{"compound": "lithium orthotellurate (Li6TeO6)", "space_group": "No. 148", "system": "hole transport", "method": "r2SCAN with spin–orbit coupling", "remark": "The holes are so heavy that they may hop rather than move in bands, which the calculation assumes", "(S²σ/τ)_max at T = 300 K [×10¹⁰ W/(m K² s)]": 27, "(S²σ/τ)_max at T = 600 K [×10¹⁰ W/(m K² s)]": 28, "(S²σ/τ)_max at T = 900 K [×10¹⁰ W/(m K² s)]": 27}
{"compound": "AuTe2Cl", "space_group": "No. 63", "method": "HSE06 with spin–orbit coupling", "intrinsic carrier density at 300 K [per cm³]": 5.7e+19, "intrinsic carrier density at 600 K [per cm³]": 8e+19, "intrinsic carrier density at 900 K [per cm³]": 1.1e+20}
{"compound": "AgAuTe", "space_group": "No. 12", "method": "r2SCAN with spin–orbit coupling", "remark": "The undoped crystal's own electrons and holes change the coefficient by 10 μV/K or more up to 10²¹ per cm³ at 300 K, up to 10²¹ at 600 K and up to 10²¹ at 900 K, and the second set's often at heavier doping and lower temperature too. Those values hang on the overlap, and on giving electrons and holes the same relaxation time. r2SCAN can close a real gap. HSE06 gives these bands no gap", "lowest principal conductivity over scattering time at 300 K without doping [×10¹⁸ per Ω m s]": 71, "lowest principal conductivity over scattering time at 600 K without doping [×10¹⁸ per Ω m s]": 72, "lowest principal conductivity over scattering time at 900 K without doping [×10¹⁸ per Ω m s]": 74}
{"compound": "Ga2V3O8", "space_group": "No. 15", "method": "r2SCAN+U", "magnetic moment per atom [μB per atom]": 0.08}
{"compound": "P2Se", "space_group": "No. 11", "system": "at a temperature of 600 K", "method": "r2SCAN+rVV10", "size of cubic forces relative to harmonic forces in per cent for classical thermal motion": 22, "four-phonon scattering as a percentage of all scattering of heat-carrying phonons": 16, "tunnelling contribution as a percentage of thermal conductivity": 3}
{"compound": "Cd2TeSe", "space_group": "P3m1", "method": "r2SCAN with spin–orbit coupling", "remark": "The undoped crystal's own electrons and holes change the coefficient by 10 μV/K or more up to 10¹⁸ per cm³ at 600 K and up to 10¹⁹ at 900 K, and the second set's often at heavier doping and lower temperature too. Those values, of which some even have their sign reversed, hang on the gap, and on giving electrons and holes the same relaxation time. r2SCAN usually makes a gap too narrow. HSE06 gives these bands a gap of 0.78 eV", "a-axis electrical conductivity per relaxation time σ/τ of the undoped material at 300 K [×10¹⁸ per Ω m s]": 0.00019, "a-axis electrical conductivity per relaxation time σ/τ of the undoped material at 600 K [×10¹⁸ per Ω m s]": 0.038, "a-axis electrical conductivity per relaxation time σ/τ of the undoped material at 900 K [×10¹⁸ per Ω m s]": 0.28, "intrinsic σ/τ along c at 300 K [×10¹⁸ per Ω m s]": 0.00015, "intrinsic σ/τ along c at 600 K [×10¹⁸ per Ω m s]": 0.032, "intrinsic σ/τ along c at 900 K [×10¹⁸ per Ω m s]": 0.24}
{"compound": "HgSnS", "space_group": "No. 156", "method": "r2SCAN with spin–orbit coupling", "remark": "The undoped crystal's own electrons and holes change the coefficient by 10 μV/K or more up to 10¹⁹ per cm³ at 600 K and up to 10¹⁹ at 900 K, and the second set's often at heavier doping and lower temperature too. Those values, of which some even have their sign reversed, hang on the gap, and on giving electrons and holes the same relaxation time. r2SCAN usually makes a gap too narrow. HSE06 gives these bands a gap of 0.62 eV", "intrinsic carrier density at 300 K [per cm³]": 6.9e+15, "intrinsic carrier density at 600 K [per cm³]": 1.2e+18, "intrinsic carrier density at 900 K [per cm³]": 9.1e+18}
{"compound": "SrIrGe3", "space_group": "I4mm", "method": "PBEsol with spin–orbit coupling", "SC gap [meV]": 0.035, "superconducting London penetration depth [nm]": 60, "SC coherence length (ξ) [nm]": 2500, "phonon-enhanced Sommerfeld coefficient [mJ/(K² mol of formula units)]": 5.5, "total density of states at EF (spin up + spin down) [per eV per atom]": 0.33, "plasma frequency [eV]": 3.9}